PBE0-D3(BJ)//ωB97X-D3(BJ) predicts that the reactant complex of the gas-phase ligand exchange Hf(N(CH3)2)4 + SiH2Cl2 → Hf(N(CH3)2)3Cl + SiH2ClN(CH3)2 (S = 0) (remark: not checked against measurements) has an enthalpy at 298 K relative to the separated reactants of -43.4 kJ/mol.